First-principles data

Y interstitial in amorphous SiOCN with an H content of 11%, +1 charge state, Fermi level at the middle of the gap, averaged over supercells using the most stable site in each
functional: PBEsol on r²SCAN geometries
remark: not checked against measurements; the glass is a bond-switching model
solution energy (against bulk Y): -1.28 eV
solution energy (against a free Y atom): -5.89 eV

HfO2/SiO2 on Si(001), O atom (bonded to 2 Si at 1.66 to 1.67 Å with an angle of 130°; bonded to the added Si; 0.4 Å into the amorphous HfO2 from the SiO2/HfO2 interface nearest the channel's lower face) at Si on Hf's site (charge 0; 1.9 Å into the amorphous HfO2 from the SiO2/HfO2 interface nearest the channel's lower face) in a stack
functional: HSE06 ΔSCF
remark: atoms' shifts narrowly missed their lab check; one small model of the interface; includes a wider rearrangement of the stack; includes this model's interface dipole
core-level O 1s binding-energy shift (relative to the mean line inside the amorphous SiO2 on the channel's upper face without the defect): 0.08 eV

gallium nitride, B incorporated on the Ga sublattice adjacent to Be at an interstitial site (B<sub>Ga</sub>–Be<sub>i</sub>), charge 0, C1 but nearly Cs symmetry, local vibrational mode: the 9th highest of 13, in a phonon gap
functional: r²SCAN
share of the mode's kinetic energy (on a Ga 2.09 Å from the defect's Be): 0.02
angle of the motion from the c axis (for the defect's B): 61 degrees

fourth intermediate in the aqueous cleavage of the Si-N bond of SiF2-NH in the ring SiF2NH(SiH2NH) (a cluster model of silicon nitride) by water (helped by H3PO4), 3 further explicit waters, etchant at 1 mol/L, associative path; at this point: adduct
functional: ωB97M-V/SMD//B3LYP-D4
Si-N Wiberg bond order (bond to the leaving group): 0.64
intrinsic atomic orbital charge on the central Si: 1.84 e
intrinsic atomic orbital charge on the leaving N: -1.20 e

fluorinated monoclinic HfO2(-111), with 18.3 F per nm², reaction Hf* + 4 F* + Zn(C2H5)2(g) → Hf vacancy + HfF3(C2H5)(g) + ZnF(C2H5)(g) at a top Hf atom (originally bonded to 6 F; already out on the surface, 6.3 Å from its lattice site), in a rebuilt form of the surface, 1.31 nm² cell
functional: RPBE//r²SCAN+rVV10
remark: r2SCAN+rVV10 missed its lab check on which materials etch; the surface has many rebuilt forms, and lower ones may exist; the surface is metastable, as it has a lower form
overall reaction energy per atom removed: 1.93 eV

non-crystalline Ga-Zn oxide of metal composition Ga:Zn = 1:1, 12 O atoms (those within 4 Å of the defect) at an O vacancy holding one H (charge +1; as H on metal; the missing O was bonded to 2 Ga and 1 Zn; nearest metals Ga at 1.8 Å, Ga at 2.7 Å, Zn at 3.0 Å, Zn at 3.5 Å and Ga at 3.6 Å)
functional: r²SCAN
remark: not checked against measurements; a learned potential made the glass; without the cell's charged background, about 0.2 eV higher per unit of positive charge
mean initial-state O 1s binding-energy shift (relative to the same atoms without the defect): 0.19 eV

encounter complex for gas-phase conversion of PtH(CH<sub>3</sub>)(CO)<sub>2</sub> and AlH<sub>3</sub> into PtH<sub>2</sub>(CO)<sub>2</sub> and AlH<sub>2</sub>(CH<sub>3</sub>) by ligand exchange, singlet spin state
functional: r²SCAN-D4//ωB97X-D3(BJ)
remark: not checked against measurements
enthalpy at 298 K relative to the separated reactants: -47.1 kJ/mol

zinc-doped ZrO<sub>2</sub> in the polar Pca2_1 phase, Zn on 3.12% of cation sites with compensating V_O on 1.56% of O sites, epitaxial constraint: polar phase (111), biaxial strain +2%, orientation of lowest energy for this phase, 1 SQS, Zr<sub>31</sub>ZnO<sub>63</sub>
functional: LDA
remark: not checked against measurements
energy relative to the polar Pca21 film: 0.0 meV per formula unit

Ni2Al3 in P-3m1, Be migration by the vacancy mechanism, on Ni's site, paired with a vacancy of Ni, rich limits set by the pure elements or spontaneous vacancies, ignoring other compounds
functional: PBEsol on r²SCAN geometries
remark: the same calculation in r2SCAN missed its lab check; the whole cell distorts, so it may depend on the cell's size; an upper bound; diffusion in real samples may be far faster
activation energy of diffusion with equilibrium vacancies (Ni-rich): 4.52 eV
activation energy of diffusion with equilibrium vacancies (Al-rich): 2.97 eV

gas-phase oxidative addition of CH<sub>3</sub>CH<sub>2</sub>I to Pt(CH<sub>2</sub>CHCH<sub>2</sub>)<sub>2</sub> to form Pt(CH<sub>2</sub>CHCH<sub>2</sub>)<sub>2</sub>(C<sub>2</sub>H<sub>5</sub>)I
functional: ωB97X-D3(BJ)
activation entropy at 298 K and 1 bar (from separated reactants, singlet path): -158.0 J/(mol K)
zero-point contribution to the activation enthalpy (from separated reactants, singlet path): -3.3 kJ/mol

Hf-O bond breaking by F⁻(aq) in HfO<sub>2</sub> modeled as a HfF<sub>3</sub>-OHf(OH)<sub>3</sub> cluster, 3 extra explicit H2O, [etchant] = 1 M, incoming ligand coordinates to the metal first
functional: ωB97M-V/C-PCM//B3LYP-D4
remark: this method missed its lab check; includes the metal's uptake of water; the metal may hold too few waters; forms with a further bridge, which can be much lower, were left out
Gibbs energy of the reactant complex relative to the separated reactants (25 °C): -153.7 kJ/mol
Gibbs energy of the first transition state relative to the separated reactants (Hf-F forms, 25 °C): -123.9 kJ/mol
Gibbs energy of the intermediate relative to the separated reactants (with the bond whole and a new group other than water on the metal, 25 °C): -233.4 kJ/mol
Gibbs energy of the second transition state relative to the separated reactants (Hf-O breaks, 25 °C): -152.1 kJ/mol
Gibbs energy of the product complex relative to the separated reactants (25 °C): -180.5 kJ/mol

interstitial Co in amorphous GeSe, 0 charge state, average over supercells
functional: r²SCAN+rVV10 on r²SCAN geometries
remark: not checked against measurements; a learned potential made the glass; an electronic state is unsure; a lower path may be missing; charge or spin leaves the guest in some cells
barrier to migrate 10 Å from its lowest site: 1.40 eV

fluorinated rutile SnO2(110), with 9.3 F per nm², reaction Sn* + 4 F* + 2 iPrOH(g) → Sn vacancy + SnF2(OiPr)2(g) + 2 HF(g) at a top Sn atom (originally bonded to 5 O and 1 F), 1.29 nm² cell
functional: HSE06-D3(BJ)//r²SCAN+rVV10
remark: r2SCAN+rVV10 missed its lab check on which materials etch; sensitive to the slab's thickness
overall reaction energy per atom removed: 6.03 eV

bare α-quartz SiO<sub>2</sub>(0001) surface closed by Si–O–Si bridges, surface O atom (bonded to 2 Si, and to Al of the adsorbate; 0.2 Å above the adsorbate-free surface's top heavy atom) beside intact adsorbed AlCl3, surface coverage 0.70 nm⁻²
functional: r²SCAN on r²SCAN+rVV10 geometries
Bader charge of O (ground state): -1.66 e
Bader charge of O (with the core hole, counting its charge): -0.96 e

β-silicon nitride, C incorporated on the Si sublattice adjacent to a vacant N site (C<sub>Si</sub>–Va<sub>N</sub>), N site, CN = 3 (Si), d<sub>avg</sub> = 1.73 Å, M = 0 μB (q = +3), 1 μB (q = +2)
functional: HSE06 + one-dimensional multiphonon theory
remark: one charge is never the lowest (negative U); the carrier changes its orbital on the way; the repulsion is overstated; such values missed their lab check badly, and real capture can be far faster
direct multiphonon capture cross-section at 300 K (hole capture at charge +2): 8.8e-24 cm²
direct multiphonon capture cross-section at 450 K (hole capture at charge +2): 1.5e-22 cm²
direct multiphonon capture coefficient at 300 K (hole capture at charge +2): 1e-16 cm³/s
activation energy of the capture cross-section near 300 K (hole capture at charge +2): 0.20 eV

the reaction Rh(CH2CHCH2)(CO)2* → Rh(CH2CHCH)(CO)2* + H* on Si-terminated MnP-type RhSi(011) (axes b < a < c) precovered with 7.6 Cl per nm², 1.58 nm² cell
functional: optB88-vdW//rev-vdW-DF2
remark: the same calculation in rev-vdW-DF2 missed its lab check on clean surfaces' barriers; the layer rearranges into a higher form than its reference, and a lower one may exist; the barrier may be too low, as DFT didn't follow the whole path
activation barrier from the adsorbed reactant: 1.09 eV
energy of the transition state relative to the gas-phase reactant: 0.01 eV
energy of the transition state less that on the clean surface, both relative to the gas: 1.34 eV

In-Ga-Zn oxide (amorphous, 5:1:6 metal atomic ratio), pristine
functional: LAK ΔSCF on r²SCAN geometries
remark: such values missed their lab check; a learned potential made the glass
change in the mean binding-energy difference O 1s less Ga 2p (relative to crystalline β-Ga2O3, mean over 7 quenched samples): -0.44 eV
change in the mean binding-energy difference O 1s less Ga 2p (relative to crystalline β-Ga2O3, lowest of 7 quenched samples): -0.55 eV
change in the mean binding-energy difference O 1s less Ga 2p (relative to crystalline β-Ga2O3, highest of 7 quenched samples): -0.24 eV
scatter (1σ) of the change in the mean binding-energy difference O 1s less Ga 2p (over 7 quenched samples): 0.1 eV
change in the mean binding-energy difference O 1s less In 3d (relative to crystalline In2O3, mean over 7 quenched samples): -0.04 eV
change in the mean binding-energy difference O 1s less In 3d (relative to crystalline In2O3, lowest of 7 quenched samples): -0.10 eV

RuSi in Pm-3m, Rh migration by the interstitial mechanism
functional: r²SCAN
remark: not checked against measurements
migration barrier (in all three dimensions): 0.57 eV
solution energy at the highest saddle (against bulk Rh): 7.57 eV

unpassivated germanium (100) in the p(2×2) tilted-dimer structure, C atom (bonded to 2 H and 2 C) of intact adsorbed EtCOOH, surface coverage 0.78 nm⁻²
functional: PBEsol ΔSCF on r²SCAN+rVV10 geometries
remark: not checked against measurements; less sure, as electrons probably drifted into a level that the hole pulls down
core-level C 1s binding-energy shift (relative to C bonded to 2 H and 2 C in gaseous EtCOOH): -0.61 eV

gaseous 1-methylcyclopentadiene (MeCpH), C atom (bonded to H and 2 C; C-C 1.35 to 1.50 Å), isolated-molecule calculation
functional: all-electron r²SCAN ΔSCF on r²SCAN+rVV10 geometries
core-level C 1s binding-energy shift (relative to C bonded to 4 H in gaseous CH4): -1.14 eV

Al<sub>2</sub>O<sub>3</sub> on InGa<sub>3</sub>Zn<sub>2</sub>O<sub>8</sub> (both amorphous), Zn atom (bonded to 3 O at 1.82 to 1.99 Å; 2.8 Å from the defect's centre; 0.2 Å into the amorphous InGa3Zn2O8 from the interface) at an O vacancy (charge +2; 0.2 Å into the amorphous InGa3Zn2O8 from the interface) in a stack
functional: r²SCAN ΔSCF on HSE06 geometries
remark: atoms' shifts narrowly missed their lab check; one small model of the interface; includes a wider rearrangement of the stack
core-level Zn 2p binding-energy shift (relative to the same atom without the defect): 1.31 eV

hydroxylated wurtzite ZnO(10-10) with 3.0 terminal OH, 3.0 bridging OH and 3.0 H<sub>2</sub>O per nm², C atom (in C6H18N3Sn; bonded to 3 H and N; one of 6 alike) of the adsorbed product of the step O-H* + Sn(NMe2)4 → O-Sn(NMe2)3* + HNMe2, surface coverage 0.75 nm⁻²
functional: r²SCAN+rVV10
remark: the product may have lower forms
shortest bond length C-H: 1.09 Å
longest bond length C-H: 1.10 Å
bond length C-N: 1.45 Å
height above the adsorbate-free surface's top heavy atom: 3.6 Å

reaction Ni(CH2CHCH2)(Cp)* → Ni(CH2CHCH)(Cp)* + H* on Ni/Si-terminated NiSi(111) precovered with 1.9 (Cp) per nm², in-plane cell area 1.54 nm²
functional: RPBE//rev-vdW-DF2
activation barrier from the adsorbed reactant: 0.92 eV
energy of the transition state relative to the gas-phase reactant: 0.70 eV

aluminum nitride, B incorporated on the Al sublattice adjacent to a vacant Al site (B<sub>Al</sub>–Va<sub>Al</sub>), charge -3, C1 symmetry, local vibrational mode: the only one, mainly a stretch of N-B
functional: HSE06 at r²SCAN's lattice
remark: the structure may be metastable in r2SCAN
harmonic wavenumber: 985 cm-1

MgZnO2 in Pmc21, Ir on Mg's site, an ordered alloy
functional: HSE06
distance from the Ir atom to its nearest neighbour, O (charge +3): 1.83 Å
displacement of the Ir atom from the lattice site (charge +3): 0.36 Å
distance from the Ir atom to its nearest neighbour, O (charge +2): 1.92 Å
displacement of the Ir atom from the lattice site (charge +2): 0.40 Å
distance from the Ir atom to its nearest neighbour, O (charge +1): 2.01 Å
displacement of the Ir atom from the lattice site (charge +1): 0.41 Å

aqueous oxidation of the Si-As bond of SiF3-AsH2 (a cluster model of arsenic-doped silicon) by HO2⁻, 1 M etchant, 3 extra explicit solvent waters, competing path to the lowest found, oxidation in multiple steps
functional: LC-ωPBE-D3(BJ)/SMD//B3LYP-D4
remark: this method missed its lab check; rough, as a constrained structure stands in for a saddle
Gibbs energy barrier at 25 °C (largest rise from the reactants or any minimum reached first): 83.3 kJ/mol

one adsorbed W atom on the bare (110) surface of NiAl
functional: r²SCAN+rVV10
distance to the nearest Ni atom (at the easiest hop's saddle): 2.20 Å
height above the clean surface's outermost atom (at the easiest hop's saddle): 1.65 Å
Bader charge (at the easiest hop's saddle): -0.71 e
magnitude of its Hirshfeld spin moment (at the easiest hop's saddle): 1.48 μB

bare TiN(100) surface, surface Ti atom (bonded to 5 N, and to Co of the adsorbate; level with the adsorbate-free surface's top heavy atom) beside the adsorbed product of the step CCTBA → CO* + C11H10Co2O5* (CCTBA dissociates at its Co-C bond), surface coverage 0.86 nm⁻²
functional: PBEsol ΔSCF on r²SCAN+rVV10 geometries
remark: its lab check passed, but had no case like this; the product may have lower forms
core-level Ti 2p3/2 binding-energy shift (relative to the substrate's own line): 0.22 eV

reaction cyclo[CH(Si)CHCHCHCH]* → (Cp)* + Si* on Co/Si-terminated CoSi2(110)
functional: r²SCAN+rVV10//rev-vdW-DF2
remark: not checked against measurements
reaction energy (each species adsorbed separately): -0.11 eV

a-InGaZnO<sub>4</sub> (cooling rate 3 K/ps), O vacancy holding one H (charge -1; with two electrons trapped on metals)
functional: r²SCAN
remark: not checked against measurements; a learned potential made the glass; with the core hole its sign may differ; some sites may ionize in a larger cell; some sites include a lasting rearrangement of the glass; most sites are probably less stable than at charge +1
scatter (1σ) of the initial-state O 1s binding-energy shift (among 29 sites, each averaged over the O within 4 Å of the defect, relative to the same atoms without it): 0.07 eV

hexagonal molybdenum phosphide in #187, vacancy-mediated Cd diffusion, Mo-substitutional, in a pair with V_Mo, rich limits at Δμ<sub>i</sub> = 0 or zero vacancy formation energy, whichever is reached first, without other compounds
functional: RPBE on r²SCAN geometries
remark: the same calculation in r2SCAN missed its lab check; a structure wasn't relaxed in its final electronic state; a saddle isn't fully relaxed; diffusion in real samples may be far faster
activation energy of diffusion with equilibrium vacancies (Mo-rich): 5.51 eV
activation energy of diffusion with equilibrium vacancies (P-rich): 4.26 eV

reaction TaCp(NH)* → TaCpN* + H* on N-terminated ε-TaN(10-11)
functional: RPBE//rev-vdW-DF2
remark: the barrier may be too low, as DFT didn't follow the whole path
activation barrier from the adsorbed reactant: 0.69 eV